At2Pb (R-3m), 2D form, 2 layers | HSE06 | computed band gap: 2.5 eV
CoCu5Sn6 (R-3), (11-20) surface, 10.6 Å film | HSE03 | computed band gap: 0.0 eV
AgHg2AlS4 (I-42m) | LDA | computed band gap: 0.3 eV
AuCuSi2Y, (100)-cut slab, about 10 Å thick | optB88-vdW | computed band gap: 0.0 eV
O10Sn3Zn2Zr (Cm) | GW (G0W0 from r2SCAN) | computed band gap: 3.7 eV
CaH3Rb (Pm-3m) | HSEsol | computed band gap: 4.3 eV
Cu2GeTe3 (Cm) | HSEsol | computed band gap: 0.0 eV
FeMn (R-3m) | r2SCAN-L | computed band gap: 0.0 eV
BaS2Tl2 (R-3m) | DD-r2SCANH | computed band gap: 2.6 eV
Ca3Pt2Au (Cmmm) | r2SCAN | computed band gap: 0.0 eV
Ni3P (Cmcm), (001) surface, 13.1 Å film | r2SCAN | computed band gap: 0.0 eV [experiment: bulk Ni3P (I-4): band gap 0 eV (a metal, no gap)]
In2ZnZr3 (P4/mmm), (110) facet, 8.7 Å film | r2SCAN | computed band gap: 0.0 eV
Ag2AlCuSc4 (R-3m) | HISS | computed band gap: 0.0 eV
CuNi2 (C2/c), (100) facet, 9.5 Å film | HSE06 | computed band gap: 0.0 eV
CsLiRbSb (P21/m) | LDA | computed band gap: 0.7 eV
PdNiF6 (R-3), (11-20) surface, 9.8 Å film | r2SCAN+rVV10 | computed band gap: 1.0 eV